Simulation summary

crystal	system	theory	remark	result
N-doped diamond (Fd-3m) with [N] = 2.8×10²¹ cm⁻³ (1.56 at.% on C sites)	neutral dopants in a periodic supercell, lattice constants fixed at the undoped r2SCAN values, 3m site symmetry, without SOC	HSE06 on r2SCAN geometries	not checked against measurements	calculated mean energy of the majority-spin in-gap impurity band above the valence band maximum 2.40 eV; calculated bottom of the majority-spin impurity band in the band gap, measured from the valence band maximum 2.00 eV; calculated in-gap impurity band (IB) upper edge for majority spin (VBM = 0) 2.54 eV; fractional occupancy f of the majority-spin impurity band within the gap 100 %; N site-projected character of the majority-spin impurity band (IB) within the bandgap 27 %; contribution of the atoms neighboring N to the majority-spin in-gap impurity band 48 %
3C-SiC (F-43m) at a substitutional N doping level of 7.6×10²⁰/cm³ (1.56% of Si sites)	neutral dopants in a periodic supercell, lattice constants fixed at the undoped r2SCAN values, 3m site symmetry, without SOC	LAK on r2SCAN geometries	not checked against measurements	calculated mean energy of the majority-spin in-gap impurity band above the valence band maximum 1.12 eV; calculated bottom of the majority-spin impurity band in the band gap, measured from the valence band maximum 0.94 eV; calculated in-gap impurity band (IB) upper edge for majority spin (VBM = 0) 1.20 eV; fractional occupancy f of the majority-spin impurity band within the gap 100 %; N site-projected character of the majority-spin impurity band (IB) within the bandgap 36 %; contribution of the atoms neighboring N to the majority-spin in-gap impurity band 33 %
hexagonal SiC (4H, P6₃mc) containing 7.6×10²⁰ Al atoms/cm³ in place of 1.56% of the C atoms	neutral dopants periodically arranged on hexagonal sites (4 Si neighbors, symmetry 3m), undoped lattice constants from r2SCAN, SOC omitted	TASK on r2SCAN geometries	not checked against measurements; another form is close in energy, and other methods may prefer it	calculated mean energy of the majority-spin in-gap impurity band above the valence band maximum 1.05 eV; calculated bottom of the majority-spin impurity band in the band gap, measured from the valence band maximum 0.80 eV; calculated in-gap impurity band (IB) upper edge for majority spin (VBM = 0) 1.30 eV; fractional occupancy f of the majority-spin impurity band within the gap 100 %; Al site-projected character of the majority-spin impurity band (IB) within the bandgap 20 %; contribution of the atoms neighboring Al to the majority-spin in-gap impurity band 29 %
SnO2 (P42/mnm) with W on 6.25% of the Sn sites (1.7×10²¹ cm⁻³)	periodic array of neutral dopants, at the undoped r2SCAN lattice, no spin-orbit coupling	TASK on r2SCAN geometries	not checked against measurements; dopant states pin the Fermi level, so the carrier count is an estimate	calculated mean energy of the majority-spin in-gap impurity band above the valence band maximum 2.28 eV; calculated bottom of the majority-spin impurity band in the band gap, measured from the valence band maximum 2.18 eV; calculated in-gap impurity band (IB) upper edge for majority spin (VBM = 0) 2.35 eV; fractional occupancy f of the majority-spin impurity band within the gap 100 %; W site-projected character of the majority-spin impurity band (IB) within the bandgap 74 %; contribution of the atoms neighboring W to the majority-spin in-gap impurity band 8 %
N-substituted 4H-SiC (P63mc, 6.25% of Si atoms replaced, dopant density 3.0×10²¹ cm⁻³)	periodic neutral impurity centers of C1h symmetry, pseudo-cubic site with a first shell of 4 C, pristine r2SCAN lattice vectors, non-SOC calculation	r2SCAN	not checked against measurements; another form is close in energy, and other methods may prefer it; the valence band edge is ill-defined	calculated mean energy of the majority-spin in-gap impurity band above the valence band maximum 0.76 eV; calculated bottom of the majority-spin impurity band in the band gap, measured from the valence band maximum 0.47 eV; calculated in-gap impurity band (IB) upper edge for majority spin (VBM = 0) 1.04 eV; fractional occupancy f of the majority-spin impurity band within the gap 100 %; N site-projected character of the majority-spin impurity band (IB) within the bandgap 32 %; contribution of the atoms neighboring N to the majority-spin in-gap impurity band 36 %
C-doped InP (F-43m, 6.1×10²⁰ cm⁻³, 3.12% of In sites substituted)	periodic array of neutral dopants, at the undoped r2SCAN+rVV10 lattice, site symmetry 3m, no spin-orbit coupling	TASK on r2SCAN geometries	not checked against measurements; another form is close in energy, and other methods may prefer it	calculated mean energy of the majority-spin in-gap impurity band above the valence band maximum 0.37 eV; calculated bottom of the majority-spin impurity band in the band gap, measured from the valence band maximum 0.31 eV; calculated in-gap impurity band (IB) upper edge for majority spin (VBM = 0) 0.42 eV; fractional occupancy f of the majority-spin impurity band within the gap 100 %; C site-projected character of the majority-spin impurity band (IB) within the bandgap 28 %; contribution of the atoms neighboring C to the majority-spin in-gap impurity band 21 %
N-doped SiGe (F-43m, 2.2×10²⁰ cm⁻³, 0.926% of Si sites substituted)	long-range-ordered alloy, regularly spaced neutral dopants, constrained to the pristine r2SCAN cell, no SO coupling	LAK on r2SCAN geometries	not checked against measurements	calculated mean energy of the majority-spin in-gap impurity band above the valence band maximum 0.51 eV; calculated bottom of the majority-spin impurity band in the band gap, measured from the valence band maximum 0.36 eV; calculated in-gap impurity band (IB) upper edge for majority spin (VBM = 0) 0.55 eV; fractional occupancy f of the majority-spin impurity band within the gap 99 %; N site-projected character of the majority-spin impurity band (IB) within the bandgap 13 %; contribution of the atoms neighboring N to the majority-spin in-gap impurity band 38 %
P42/mnm SnO2 with [Bi_Sn] = 1.1×10²¹ cm⁻³ (4.17% of Sn sites)	neutral dopants on a regular lattice, r2SCAN cell of the dopant-free crystal, SOC off	HSE06 on r2SCAN geometries	not checked against measurements	calculated mean energy of the majority-spin in-gap impurity band above the valence band maximum 1.84 eV; calculated bottom of the majority-spin impurity band in the band gap, measured from the valence band maximum 1.52 eV; calculated in-gap impurity band (IB) upper edge for majority spin (VBM = 0) 1.93 eV; fractional occupancy f of the majority-spin impurity band within the gap 100 %; Bi site-projected character of the majority-spin impurity band (IB) within the bandgap 33 %; contribution of the atoms neighboring Bi to the majority-spin in-gap impurity band 47 %
InGaZnO4 (R3m) with W on 25% of the In sites (3.1×10²¹ cm⁻³)	crystal with Ga and Zn in separate layers, periodic array of neutral dopants, at the undoped r2SCAN lattice, no spin-orbit coupling	HSE06 on r2SCAN geometries	not checked against measurements; dopant states pin the Fermi level, so the carrier count is an estimate	calculated mean energy of the majority-spin in-gap impurity band above the valence band maximum 3.07 eV; calculated bottom of the majority-spin impurity band in the band gap, measured from the valence band maximum 2.70 eV; calculated in-gap impurity band (IB) upper edge for majority spin (VBM = 0) 3.27 eV; fractional occupancy f of the majority-spin impurity band within the gap 100 %; W site-projected character of the majority-spin impurity band (IB) within the bandgap 78 %; contribution of the atoms neighboring W to the majority-spin in-gap impurity band 9 %
GaN (P63mc) with Si on 2.08% of the N sites (9.2×10²⁰ cm⁻³)	periodic array of neutral dopants, at the undoped r2SCAN lattice, no spin-orbit coupling	TASK on r2SCAN geometries	not checked against measurements; the valence band edge is ill-defined	calculated mean energy of the majority-spin in-gap impurity band above the valence band maximum 0.62 eV; calculated bottom of the majority-spin impurity band in the band gap, measured from the valence band maximum 0.51 eV; calculated in-gap impurity band (IB) upper edge for majority spin (VBM = 0) 0.69 eV; fractional occupancy f of the majority-spin impurity band within the gap 100 %; Si site-projected character of the majority-spin impurity band (IB) within the bandgap 21 %; contribution of the atoms neighboring Si to the majority-spin in-gap impurity band 24 %
β-Ga2O3 (C2/m) with W on 4.17% of the Ga sites (1.6×10²¹ cm⁻³)	periodic array of neutral dopants, site beside 6 O, at the undoped r2SCAN lattice, site symmetry m, no spin-orbit coupling	LAK on r2SCAN geometries	not checked against measurements; dopant states pin the Fermi level, so the carrier count is an estimate	calculated mean energy of the majority-spin in-gap impurity band above the valence band maximum 3.03 eV; calculated bottom of the majority-spin impurity band in the band gap, measured from the valence band maximum 2.97 eV; calculated in-gap impurity band (IB) upper edge for majority spin (VBM = 0) 3.07 eV; fractional occupancy f of the majority-spin impurity band within the gap 100 %; W site-projected character of the majority-spin impurity band (IB) within the bandgap 80 %; contribution of the atoms neighboring W to the majority-spin in-gap impurity band 9 %
SnO2 (tetragonal, P42/mnm) with 3.12% W occupancy of the Sn site (8.6×10²⁰ cm⁻³)	neutral dopants on a regular lattice, r2SCAN cell of the dopant-free crystal, SOC off	r2SCAN	not checked against measurements	calculated mean energy of the majority-spin in-gap impurity band above the valence band maximum 1.57 eV; calculated bottom of the majority-spin impurity band in the band gap, measured from the valence band maximum 1.55 eV; calculated in-gap impurity band (IB) upper edge for majority spin (VBM = 0) 1.59 eV; fractional occupancy f of the majority-spin impurity band within the gap 100 %; W site-projected character of the majority-spin impurity band (IB) within the bandgap 70 %; contribution of the atoms neighboring W to the majority-spin in-gap impurity band 8 %
3C-SiC (F-43m) at a substitutional In doping level of 7.6×10²⁰/cm³ (1.56% of Si sites)	neutral dopants on a regular lattice, r2SCAN cell of the dopant-free crystal, SOC off	TASK on r2SCAN geometries	not checked against measurements; its carriers are neither clearly free nor bound; the valence band edge is ill-defined	calculated mean energy of the majority-spin in-gap impurity band above the valence band maximum 0.05 eV; calculated bottom of the majority-spin impurity band in the band gap, measured from the valence band maximum -0.03 eV; calculated in-gap impurity band (IB) upper edge for majority spin (VBM = 0) 0.13 eV; fractional occupancy f of the majority-spin impurity band within the gap 95 %; In site-projected character of the majority-spin impurity band (IB) within the bandgap 9 %; contribution of the atoms neighboring In to the majority-spin in-gap impurity band 23 %
2H-WS2 (P63/mmc) with Cl on 1% of the S sites (3.7×10²⁰ cm⁻³)	bulk layered crystal, periodic array of neutral dopants, at the undoped r2SCAN+rVV10 lattice, no spin-orbit coupling	TASK on r2SCAN+rVV10 geometries	not checked against measurements; its carriers are neither clearly free nor bound	calculated mean energy of the majority-spin in-gap impurity band above the valence band maximum 1.31 eV; calculated bottom of the majority-spin impurity band in the band gap, measured from the valence band maximum 1.23 eV; calculated in-gap impurity band (IB) upper edge for majority spin (VBM = 0) 1.36 eV; fractional occupancy f of the majority-spin impurity band within the gap 47 %; Cl site-projected character of the majority-spin impurity band (IB) within the bandgap 7 %; contribution of the atoms neighboring Cl to the majority-spin in-gap impurity band 50 %
beta-Ga2O3 (C2/m) containing 1.6×10²¹ titanium atoms per cubic centimeter in place of 4.17% of its gallium atoms	ordered array of neutral impurities, 6 nearest-neighbor O, pure host's r2SCAN lattice, local symmetry Cs, spin-orbit coupling neglected	TASK on r2SCAN geometries	not checked against measurements	calculated mean energy of the majority-spin in-gap impurity band above the valence band maximum 3.94 eV; calculated bottom of the majority-spin impurity band in the band gap, measured from the valence band maximum 3.91 eV; calculated in-gap impurity band (IB) upper edge for majority spin (VBM = 0) 3.96 eV; fractional occupancy f of the majority-spin impurity band within the gap 100 %; Ti site-projected character of the majority-spin impurity band (IB) within the bandgap 89 %; contribution of the atoms neighboring Ti to the majority-spin in-gap impurity band 5 %
2H-MoSe2 (P63/mmc) with Cl on 6.25% of the Se sites (2.0×10²¹ cm⁻³)	bulk layered crystal, periodic array of neutral dopants, at the undoped r2SCAN+rVV10 lattice, no spin-orbit coupling	r2SCAN on r2SCAN+rVV10 geometries	not checked against measurements	calculated mean energy of the majority-spin in-gap impurity band above the valence band maximum 0.90 eV; calculated bottom of the majority-spin impurity band in the band gap, measured from the valence band maximum 0.55 eV; calculated in-gap impurity band (IB) upper edge for majority spin (VBM = 0) 1.33 eV; fractional occupancy f of the majority-spin impurity band within the gap 77 %; Cl site-projected character of the majority-spin impurity band (IB) within the bandgap 7 %; contribution of the atoms neighboring Cl to the majority-spin in-gap impurity band 79 %
rhenium-doped 2H-MoTe2 (P63/mmc) at a doping level of 5.4×10²⁰ atoms/cm³ (4.17% Mo-site substitution)	bulk layered crystal, periodic array of neutral dopants, at the undoped r2SCAN+rVV10 lattice, site symmetry mm2, no spin-orbit coupling	TASK on r2SCAN+rVV10 geometries	not checked against measurements; another form is close in energy, and other methods may prefer it	calculated mean energy of the majority-spin in-gap impurity band above the valence band maximum 0.57 eV; calculated bottom of the majority-spin impurity band in the band gap, measured from the valence band maximum 0.41 eV; calculated in-gap impurity band (IB) upper edge for majority spin (VBM = 0) 0.65 eV; fractional occupancy f of the majority-spin impurity band within the gap 100 %; Re site-projected character of the majority-spin impurity band (IB) within the bandgap 26 %; contribution of the atoms neighboring Re to the majority-spin in-gap impurity band 10 %
bromine-doped 2H-WS2 (P63/mmc) at a doping level of 5.7×10²⁰ atoms/cm³ (1.56% S-site substitution)	layered bulk, periodic dopants (q = 0), undoped r2SCAN+rVV10 cell, w/o SOC	LAK on r2SCAN+rVV10 geometries	not checked against measurements; its carriers are neither clearly free nor bound	calculated mean energy of the majority-spin in-gap impurity band above the valence band maximum 1.14 eV; calculated bottom of the majority-spin impurity band in the band gap, measured from the valence band maximum 0.98 eV; calculated in-gap impurity band (IB) upper edge for majority spin (VBM = 0) 1.27 eV; fractional occupancy f of the majority-spin impurity band within the gap 59 %; Br site-projected character of the majority-spin impurity band (IB) within the bandgap 8 %; contribution of the atoms neighboring Br to the majority-spin in-gap impurity band 52 %
ZnO (P63mc) with Mo on 2.78% of the Zn sites (1.2×10²¹ cm⁻³)	periodic array of neutral dopants, at the undoped r2SCAN lattice, site symmetry 3m, no spin-orbit coupling	HSE06 on r2SCAN geometries	not checked against measurements	calculated mean energy of the majority-spin in-gap impurity band above the valence band maximum 0.97 eV; calculated bottom of the majority-spin impurity band in the band gap, measured from the valence band maximum 0.95 eV; calculated in-gap impurity band (IB) upper edge for majority spin (VBM = 0) 0.99 eV; fractional occupancy f of the majority-spin impurity band within the gap 100 %; Mo site-projected character of the majority-spin impurity band (IB) within the bandgap 68 %; contribution of the atoms neighboring Mo to the majority-spin in-gap impurity band 21 %
In-substituted 4H-SiC (P63mc, 2.08% of C atoms replaced, dopant density 1.0×10²¹ cm⁻³)	neutral dopants periodically arranged on hexagonal sites (4 Si neighbors, symmetry 3m), undoped lattice constants from r2SCAN, SOC omitted	LAK on r2SCAN geometries	not checked against measurements; another form is close in energy, and other methods may prefer it	calculated mean energy of the majority-spin in-gap impurity band above the valence band maximum 1.36 eV; calculated bottom of the majority-spin impurity band in the band gap, measured from the valence band maximum 1.26 eV; calculated in-gap impurity band (IB) upper edge for majority spin (VBM = 0) 1.47 eV; fractional occupancy f of the majority-spin impurity band within the gap 100 %; In site-projected character of the majority-spin impurity band (IB) within the bandgap 32 %; contribution of the atoms neighboring In to the majority-spin in-gap impurity band 25 %
hexagonal SiC (4H, P6₃mc) containing 7.6×10²⁰ Ga atoms/cm³ in place of 1.56% of the C atoms	neutral dopants periodically arranged on hexagonal sites (4 Si neighbors, symmetry 3m), undoped lattice constants from r2SCAN, SOC omitted	TASK on r2SCAN geometries	not checked against measurements; another form is close in energy, and other methods may prefer it	calculated mean energy of the majority-spin in-gap impurity band above the valence band maximum 0.87 eV; calculated bottom of the majority-spin impurity band in the band gap, measured from the valence band maximum 0.63 eV; calculated in-gap impurity band (IB) upper edge for majority spin (VBM = 0) 1.14 eV; fractional occupancy f of the majority-spin impurity band within the gap 100 %; Ga site-projected character of the majority-spin impurity band (IB) within the bandgap 30 %; contribution of the atoms neighboring Ga to the majority-spin in-gap impurity band 23 %